We ran DFT-PBEsol on La3Fe6SiGe2 in C2/m (remark: doubtful: it relaxed to a cell whose proportions differ from the given one's by over 8%) and found that its energy of mixing ΔE_mix (reference states: LaFe2Si and LaFe2Ge, both in space group R-3m) is -1.222 meV atom⁻¹, its Poisson's ratio νH in the Hill approximation is 0.318, its longitudinal sound speed in the polycrystalline material is 4.858 km s⁻¹, its polycrystalline transverse sound velocity is 2.511 km s⁻¹ and its Debye temperature (elastic) is 318.6 K.
We ran DFT-PBEsol on Ag2HgSnS4 in I-42m (-0.5% uniaxial strain along [001]) (remark: without LO-TO splitting) and found that its top zone-centre optical mode is 326 cm⁻¹.